Simulation summary

crystal	space group	case	functional	long-time d-shell moment in the paramagnet (maximum over sites) [μ_B]	maximum instantaneous local moment of a d shell [μ_B]	quasiparticle mass enhancement
NiIr2	P-3m1	on the lattice of RuIr2	PBEsol+DMFT	0.212	1.054	1.356